DFT results

Bi4NbO8Br (Pbcn); r2SCAN; mean atoms-in-molecules (AIM) basin volume for Bi: 19.3 Å³; mean atoms-in-molecules (AIM) basin volume for Nb: 9.1 Å³; mean atoms-in-molecules (AIM) basin volume for O: 13.3 Å³; mean atoms-in-molecules (AIM) basin volume for Br: 33.3 Å³